DFT results

PbY2O2 in I4/mmm by r2SCAN+rVV10, from the optical spectrum → plasma energy of the free electrons 4.99 eV
Nd1 Sc1 Si1 in I4/mmm, No. 139 by r2SCAN+rVV10, from the optical spectrum → plasma energy of the free electrons 2.25 eV
Ge2 In1 Te3 in Immm, No. 71 by r2SCAN, from the optical spectrum → plasma energy of the free electrons 4.35 eV
Si1 Ta1 Ti1 in Fmmm, No. 69 by r2SCAN, from the optical spectrum → plasma energy of the free electrons 3.78 eV
Au7 Si4 Y3 in Immm, No. 71 by r2SCAN, from the optical spectrum → plasma energy of the free electrons 3.22 eV
Mn5Ge in Cmmm by r2SCAN, from the optical spectrum → plasma energy of the free electrons 3.69 eV
Cr4 Mo1 in I4/m, No. 87 by r2SCAN, from the optical spectrum → plasma energy of the free electrons 3.38 eV
C4 Hf1 Zr4 in I4/m, No. 87 by r2SCAN, from the optical spectrum → plasma energy of the free electrons 3.39 eV
CaMgNi4 in F-43m by r2SCAN, from the optical spectrum → plasma energy of the free electrons 3.36 eV
Li1 Pd1 Sn1 in P4/nmm, No. 129, wavelength: 633, thickness: 10 by r2SCAN+rVV10, from the optical spectrum → plasma energy of the free electrons 5.47 eV
In2 Mg1 Y3 in Cmmm, No. 65 by r2SCAN, from the optical spectrum → plasma energy of the free electrons 3.03 eV
Hf2GaC in P63/mmc by r2SCAN, from the optical spectrum → plasma energy of the free electrons 4.29 eV
As1 Se1 Th1 in P4/nmm, No. 129, wavelength: 555, thickness: 200 by PBEsol, from the optical spectrum → plasma energy of the free electrons 5.08 eV
C3 Si1 Zr4 in Cmcm, No. 63 by r2SCAN, from the optical spectrum → plasma energy of the free electrons 2.43 eV
Ga4 Pr2 Tb3 in P2₁/c, No. 14 by r2SCAN+rVV10, from the optical spectrum → plasma energy of the free electrons 1.54 eV
Ge1 N1 Sc2 in P6₃/mmc, No. 194 by r2SCAN, from the optical spectrum → plasma energy of the free electrons 4.05 eV
Sc5 Se4 Si1 in I4/m, No. 87, wavelength: 633, thickness: 10 by PBEsol, from the optical spectrum → plasma energy of the free electrons 4.34 eV
C1 Mo2 Si2 Y2 in C2/m, No. 12 by r2SCAN, from the optical spectrum → plasma energy of the free electrons 2.40 eV
N1 Os2 Zr4 in Fd3̄m, No. 227 by r2SCAN, from the optical spectrum → plasma energy of the free electrons 1.64 eV
germanium ditelluride (GeTe₂) in P3̄m1, No. 164, wavelength: 633, thickness: 10 by r2SCAN, from the optical spectrum → plasma energy of the free electrons 8.17 eV
As1 Hf9 Re4 in P6₃/mmc, No. 194 by r2SCAN, from the optical spectrum → plasma energy of the free electrons 1.99 eV
Heusler Co2HfSn in Fm-3m by r2SCAN, from the optical spectrum → plasma energy of the free electrons 3.26 eV
IrCu3 in Pnma by r2SCAN, from the optical spectrum → plasma energy of the free electrons 3.56 eV
Sn3Te in P4/mmm by r2SCAN+rVV10, from the optical spectrum → plasma energy of the free electrons 6.58 eV
Ta6W5Fe in Immm by r2SCAN, from the optical spectrum → plasma energy of the free electrons 5.15 eV
Sr2Au3Bi in Fmmm by r2SCAN, from the optical spectrum → plasma energy of the free electrons 3.12 eV
Ge3 Pb1 in P4̄m2, No. 115, wavelength: 1000, thickness: 10 by r2SCAN+rVV10, from the optical spectrum → plasma energy of the free electrons 1.76 eV
N2 Nb1 Zr1 in P4/mmm, No. 123 by r2SCAN, from the optical spectrum → plasma energy of the free electrons 9.17 eV
C2 Nb1 Zr1 in R3̄m, No. 166 by r2SCAN, from the optical spectrum → plasma energy of the free electrons 5.69 eV
Ho2 Mg1 Sn2 in P4/mbm, No. 127 by r2SCAN+rVV10, from the optical spectrum → plasma energy of the free electrons 2.81 eV
Al3 Ni1 Ru2 in Cmmm, No. 65 by r2SCAN, from the optical spectrum → plasma energy of the free electrons 5.01 eV
N1 Ni2 W3 in P4₁32, No. 213 by r2SCAN, from the optical spectrum → plasma energy of the free electrons 1.57 eV